Calculated properties

Q: What does PBEsol give for Rh2SbSe8 [P-1, #2] (remark: doubtful: the cell and its end members may not have kept one structure)?
A: The E_mix (ref. Rh3Se8 and Sb3Se8, both R-3) is 28.07 meV/atom.